First-principles data

Formula  Space group  Functional  Result
IrGa  P213  r2SCAN meta-GGA  density 15.14 g/cm³; energy above competing phases 17 meV/atom; cohesive energy 5.38 eV/atom
orthorhombic LuB₂C₂  Pbam, orthorhombic  DFT (PBEsol)  bulk modulus 196 GPa